BeZnSe2 (P3m1) (+4.5% shear strain between [0001] and [11-20]) was studied in DFT-r2SCAN, where its E_strained − E_unstrained equals 4.195 meV/atom and its shearing stress equals 1.490 GPa.